Task: estimate the r²SCAN+rVV10//rev-vdW-DF2 result for the elementary step RuO$_{3}$* → RuO$_{2}$* + O* on N-covered Ru(0001) with 5.9 preadsorbed N atoms per nm² (cell cross-section 1.02 nm^2) (remark: this method puts whole depositions too far uphill).
Answer: energy of reaction with all species adsorbed separately -0.39 eV

Task: estimate the RPBE//r²SCAN+rVV10 result for the etch step *Mo + *I → MoI(g) (the Mo is an adatom, and takes I from the terrace) on Mo(110) with 0.9 I/nm² on the terrace (1.12 nm^2 surface supercell) (remark: not checked against measurements).
Answer: ΔE$_{r}$ for forming the adsorbed products, before they desorb 0.16 eV